First-principles data

Formula, Case, Theory, Remark, "Change in transition-state energy from the clean surface, with both energies relative to the gas [eV]"
the reaction WOCl4* → WOCl3* + Cl* on Si-terminated tetragonal WSi2(112) precovered with 3.2 N(CH3)2 per nm², 1.24 nm² cell, r2SCAN+rVV10//rev-vdW-DF2, "the same calculation in rev-vdW-DF2 missed its lab check on clean surfaces' barriers; the layer rearranges into a higher form than its reference, and a lower one may exist; the clean surface was searched harder than the layer; the clean surface's value is doubtful", 0.88
reaction MoHCp(CO)3* → MoH(cyclo[CCHCHCHCH])(CO)3* + H* on Mo(110) precovered with 11.4 O per nm², cell cross-section 1.75 nm^2, RPBE//rev-vdW-DF2, "the layer has a lower arrangement that the search missed; the barrier may be far too high, as the path may not begin at the reactant's lowest pose; it binds differently on the clean surface", 3.04
reaction IrCp(CO)2* → IrCp(CO)* + CO* on Ir(111) precovered with 1.2 (Cp) per nm², cell cross-section 1.61 nm^2, RPBE//rev-vdW-DF2, it binds differently on the clean surface, 0.79
CH₃OH* → CH₂OH* + H* on Ru(101̄5) with 2.4 Me-amd per nm², "1.69 nm² cell, Me-amd: N,N'-dimethylacetamidinate", RPBE//rev-vdW-DF2, the clean surface's cell may differ in width, 0.87
the reaction SiH3N(CH3)2* → SiH2N(CH3)2* + H* on Si-terminated NbSi2(10-12) precovered with 16.3 F per nm², 1.53 nm² cell, optB88-vdW//rev-vdW-DF2, "the same calculation in rev-vdW-DF2 missed its lab check on clean surfaces' barriers; the layer has a lower arrangement that the search missed; the surface itself rearranges; the layer rearranges into a higher form than its reference, and a lower one may exist; may include a further rebuilding of the surface; it binds differently on the clean surface", 1.82
surface reaction SiH₂I₂* → SiH₂I* + I* over CoSi(100) (Co/Si termination) at a Me-amd coverage of 3.2 per nm², "1.56 nm² cell, Me-amd: N,N'-dimethylacetamidinate", r2SCAN+rVV10//rev-vdW-DF2, the same calculation in rev-vdW-DF2 missed its lab check on clean surfaces' barriers; the layer has a lower arrangement that the search missed; the saddle has no imaginary mode on a rigid slab; the saddle is mainly another motion than the bond's breaking; the slab's lower magnetic state isn't used; it binds differently on the clean surface; the clean surface's cell may differ in width, 2.33
surface reaction Co(CH₂CHCH₂)(CO)₃* → Co(CH₂CHCH)(CO)₃* + H* on silicon-terminated CoSi₂(111) precovered with 6.1 CH₂CHCH₂/nm², cell cross-section 1.49 nm^2, RPBE//rev-vdW-DF2, the surface itself rearranges; it binds differently on the clean surface, 2.79
"MoO₂Br₂(ads) → MoOBr₂(ads) + O(ads) on MoSi₂(112) (tetragonal, Si termination, Cl precoverage 8.1 nm⁻²)", cell cross-section 1.24 nm^2, r2SCAN+rVV10//rev-vdW-DF2, "the same calculation in rev-vdW-DF2 missed its lab check on clean surfaces' barriers; the layer has a lower arrangement that the search missed; the surface itself rearranges; the layer rearranges into a higher form than its reference, and a lower one may exist; may include a further rebuilding of the surface; it binds differently on the clean surface; the top lies below the separated reactants or products", 2.08
the reaction AlH(CH3)2* → Al(CH3)2* + H* on Al/Rh-terminated RhAl(110) precovered with 5.9 Cl per nm², 1.01 nm² cell, r2SCAN+rVV10//rev-vdW-DF2, "the same calculation in rev-vdW-DF2 missed its lab check on clean surfaces' barriers; the layer rearranges into a higher form than its reference, and a lower one may exist; the clean surface's value is doubtful", 0.18
reaction Ni(CH2CHCH2)(Cp)* → Ni(Cp)* + CH2CHCH2* on Ni/Si-terminated NiSi(111) precovered with 4.3 I per nm², cell cross-section 1.16 nm^2, r2SCAN+rVV10//rev-vdW-DF2, "the same calculation in rev-vdW-DF2 missed its lab check on clean surfaces' barriers; the layer rearranges into a higher form than its reference, and a lower one may exist; the clean surface was searched harder than the layer; it binds differently on the clean surface", 1.70
conversion of adsorbed (CH₃)₃CNH₂ to adsorbed CH₃C(CH₂)(CH₃)NH₂ plus adsorbed hydrogen on Rh(111) covered beforehand by 1.3 hfac per nm², "1.57 nm² cell, hfac: hexafluoroacetylacetonate", optB88-vdW//rev-vdW-DF2, the same calculation in rev-vdW-DF2 missed its lab check on clean surfaces' barriers; the clean surface's cell may differ in width, -0.49
bond scission SiHCl₃* → SiCl₃* + H* on Ru/Si-terminated CsCl-structure RuSi(110) bearing 3.1 coadsorbed PF₃ per nm², cell cross-section 0.97 nm^2, rev-vdW-DF2, this method missed its lab check on clean surfaces' barriers; the clean surface's value is doubtful, 0.21